Calculated properties

SnSSe (space group I4<sub>1</sub>md) (uniaxial [110] strain of +0.5%) was studied in PET-MAD-S 1.6 (machine-learned potential), where its ΔE vs. the undeformed cell equals 0.064 meV/atom and its uniaxial tensile stress (negative in compression) equals 0.195 GPa.